DFT results

formula	symmetry	functional	result	lab value
Zr₄Co₇Ge₆	Im3̄m	r²SCAN	density of states at the Fermi level 0.40 per eV per atom	-
BiScSe₂	R3̄m	r²SCAN+rVV10	plasma frequency 4.09 eV; RMS Fermi velocity 10.7 ×10⁵ m/s; ρ_0λ product 31.6 ×10⁻¹⁶ Ω m²; smallest principal plasma frequency 0.72 eV; Drude plasma energy (maximum over directions) 4.98 eV; ρ_0λ along the best axis 21.3 ×10⁻¹⁶ Ω m²	-
ScSnO₂F	P4mm	r²SCAN shifted to the HSE06 gap	n_⊥c (λ = 589 nm) 2.19; refractive index along the c axis at 589 nm 2.12	-
K₅AsS₄Br₂	Amm2	r²SCAN+rVV10	size of the Br NMR quadrupolar coupling C_Q 40.5 MHz; highest Br NQR frequency 20.3 MHz	-
CaSn4Te5	I4/mmm	r²SCAN+rVV10	Pugh's ratio B/G 1.60; longitudinal sound velocity 3.72 km s⁻¹; S-wave velocity V_S 2.17 km s⁻¹; v_m 2.41 km s⁻¹; characteristic Debye temperature Θ 226 K; minimum lattice thermal conductivity 0.45 W/(m·K)	-
Y₃CuTe₂	C2/m	r²SCAN+rVV10	wavelength at the reflectance minimum 560 nm; reflectance at the dip minimum 25 %	-
VCr2Si	P42/mmc	r²SCAN	avg. Bader vol. (V) 9.9 Å³; avg. Bader vol. (Cr) 11.0 Å³; avg. Bader vol. (Si) 15.1 Å³	-
Co₂In₃	C2/m	r²SCAN	magnetic moment 0.00 μB per atom	-
Sr₂AuBi	Fm3̄m	HSE	calculated minimum direct band gap 0.67 eV; calculated E_gap with SO coupling 0.39 eV; calculated min. direct gap (incl. SOC) 0.39 eV	-
Ba₂HfSe₄	P2₁/m	r²SCAN + SOC	SOC-induced valence-band spin splitting 0.00 meV; k-linear spin-splitting coefficient of the valence band 0.00 eV Å; energy separation of the spin-split conduction bands 0.00 meV; coefficient α of the linear-in-k spin splitting in the conduction band 0.00 eV Å	-
Y2AgZn16	R3m	r²SCAN	principal EFG component V_zz at the Ag site -1.51 ×10²¹ V/m²; asymmetry parameter η of the Ag EFG tensor 0.00	-
Ru2MnAl	P4/mmm	r²SCAN	ρ × λ (worst axis) 30.8 ×10⁻¹⁶ Ω m²	-
Ba₂Zn₆Ge₃	P6̄2m	r²SCAN	incompressibility 54 GPa	-
K₂TiSb₂Se₆	C2/m	r²SCAN+rVV10	ΔE(VB1–VB2) 1.28 eV	-
CaEuTe2	R-3m	r²SCAN+rVV10	magnetic moment 1.75 μB per atom	-
NiAs-type CrTe	P63/mmc	r²SCAN + SOC	magneto-crystalline anisotropy energy density K_MCA 1.68 MJ/m³; magnetocrystalline anisotropy (MCA) 0.50 meV per magnetic atom; anisotropy field 4.3 T; magnetic hardness parameter 1.48; theoretical maximum energy product 192 kJ/m³; μ₀M_spin 0.98 T	magnetic anisotropy constant = -0.15 MJ/m³ (hexagonal, 283 K, K1), saturation magnetisation = 0.31 T (hexagonal pyrrhotite structure, 298 K)